Calculated properties

| Compound | Space group | System | Theory | Result |
|---|---|---|---|---|
| LaPdGeP | P4/nmm | (100) surface, 10.4 Å film | HSE06 | calculated band gap 0.0 eV |
| cubic MgYIr4 | F-43m | Y_Ir[0] center, 24-atom cell | sX-LDA | density of states within about 0.4 eV of the Fermi level 0.549 states/eV per atom |